Computed values

Task: estimate the DD-RSH-CAM result for aluminum-site silver (Ag$_\text{Al}$) in AlN (remark: less sure for a partly filled d or f shell).
Answer: (4+/1+) transition level above the valence band 0.34 eV, (4+/1+) transition level below the conduction band 6.06 eV, (1+/0) donor level above the valence band 1.68 eV, (1+/0) donor level below the conduction band 4.72 eV, (0/1-) acceptor level above the valence band 2.25 eV and (0/1-) acceptor level below the conduction band 4.15 eV

Q: What does transition-state theory on r2SCAN+rVV10 give for the reaction Ge-H* + TiCl4 → Ge-TiCl3* + HCl (ligand exchange on a hydrogen-ended surface) on Ge(100)-2×1 with both atoms of every dimer capped by a single H (lateral cell area of 1.28 nm²) (remark: not checked against measurements)?
A: The log10 of the number of barrier crossings per second per free site from the gas at 1 Torr, 100 °C is -10.4, the log10 of the number of barrier crossings per second per free site from the gas at 1 Torr, 200 °C is -7.8, the log10 of the number of barrier crossings per second per free site from the gas at 1 Torr, 300 °C is -6.1, the log10 of the number of barrier crossings per second per free site from the gas at 1 Torr, 400 °C is -4.9, the log10 of the rate constant in s⁻¹ from the adsorbed state at 100 °C is -4.3 and the log10 of the rate constant in s⁻¹ from the adsorbed state at 200 °C is -0.7.